Compound, System, Functional, Remark, Solute segregation energy to the energetically preferred site from a substitutional site in bulk NiSi (negative if bound) [eV]
MnP-type NiSi with Ru substituted on Ni sites at the (101) twin boundary, 1 solute atom per 1.01 nm², DFT (r2SCAN), not checked against measurements, 0.12